DFT results

Formula & System & Theory & Remark & Result \\
\hline
(101) face of alpha-cristobalite SiO₂ carrying 4.9 hydroxyls per square nanometre as single silanols & Hf atom (in C6H16HfN2; bonded to 2 N, and to 2 O of the surface) of the adsorbed product of the step O-Hf(NEtMe)3* + H → O-Hf(NEtMe)2* + HNEtMe (earlier: Hf(NEtMe)4 binds at O-H and loses NEtMe as HNEtMe), at a coverage of 0.61/nm² & r2SCAN ΔSCF on r2SCAN+rVV10 geometries & its lab check passed, but had no case like this; its calibration, in a metal, may not carry over; the product may have lower forms; about the mean of a spin-split line; less sure for a transition metal in a compound & core-level Hf 4f7/2 binding energy (from the vacuum level of the adsorbate-free surface, calibrated to one measured line) 20.80 eV \\
amorphous Si₃N₄, surface groups: 4.3 NH₂/nm² + 4.3 NH/nm² & reaction N-H* + HfCl4 → N-HfCl3* + HCl at a full inhibitor layer of 2,2,6,6-tetramethyl-3,5-heptanedione (enol) (bound by Hthd + NH2* → C11H19O2* + NH3; 1.7 per nm²), slab cell with a surface area of 1.16 nm² & optB88-vdW//r2SCAN+rVV10 & not checked against measurements; its edge-sharing tetrahedra may be unusually reactive; one patch of a glass that a learned potential made; the slab has a lower form & reaction energy (from the separated reactants to the separated products) 1.18 eV \\
oxygen at the Σ5 (210)[001] symmetric tilt grain boundary in fcc copper & one solute per 0.86 nm² of boundary area & RPBE & the same calculation in r2SCAN missed its lab check & segregation energy from an interstitial site in bulk Cu (negative if bound) (most stable site) -0.99 eV \\
gaseous GaH(NH2) & name: amidohydridogallium & ωB97M-V//ωB97X-D3(BJ) & - & Ga 4p share of the extra electron's orbital in the relaxed anion 46 %; Ga 4s share of the extra electron's orbital in the relaxed anion 30 %; H 1s share of the extra electron's orbital in the relaxed anion 17 %; root-mean-square radius of the extra electron's orbital in the relaxed anion 2.0 Å \\
gas-phase ion-pair formation e⁻ + SnH2(iPr) → SnH(iPr)⁺ + H⁻ + e⁻ & - & r2SCAN-D4//ωB97X-D3(BJ) & not checked against measurements & thermochemical threshold energy at 0 K 8.88 eV \\
AB-type thermal ALD of IrSi (A = Ir(CH₂CHCH₂)₃, B = SiH₂I₂) on Si-terminated IrSi(011) (cell axes b < a < c) & doses: 10 Pa for 2 s then 100 Pa for 10 s, with 5 s purges & a mean-field microkinetic model on RPBE//rev-vdW-DF2 (worse than guessing on published processes) & this model missed its lab check; growth from the precursor alone may be false; the model has no sink for the precursor's carbon, so any that stays limits growth; some by-products' volatility is assumed; no growth of IrSi; that may be false, as this functional puts deposition too far uphill; not yet steady & net Ir growth per cycle (100 °C) 0.00 atoms/nm²; net Si growth per cycle (100 °C) 0.012 atoms/nm²; net Ir growth per cycle (200 °C) 0.00 atoms/nm²; net Si growth per cycle (200 °C) 0.013 atoms/nm² \\
gaseous SiMe2 & name: dimethylsilicon & binary-encounter-Bethe (BEB) theory on Hartree-Fock orbitals with an ωB97M-V threshold & not checked against measurements & total electron-impact ionization cross section at 70 eV 9.83 Å²; total electron-impact ionization cross section at 100 eV 9.25 Å²; total electron-impact ionization cross section at 200 eV 7.00 Å²; total electron-impact ionization cross section at 500 eV 3.96 Å²; total electron-impact ionization cross section at 1000 eV 2.36 Å² \\
isolated Be⁰–As⁰ atom pair & zero of energy at infinitely separated atoms, lowest electronic state obtained & scalar-relativistic ωB97M-V & not checked against measurements & interaction energy (0.35 Å apart) 774.4 eV; interaction energy (0.4 Å apart) 566.8 eV; interaction energy (0.45 Å apart) 418.9 eV; interaction energy (0.5 Å apart) 310.3 eV; interaction energy (0.6 Å apart) 174.7 eV; interaction energy (0.7 Å apart) 103.8 eV \\